formula & symmetry & functional & hole polaron binding energy [meV] \\
\hline
In5As3S3 & Pmm2 & r2SCAN+rVV10 and r2SCAN & 19 \\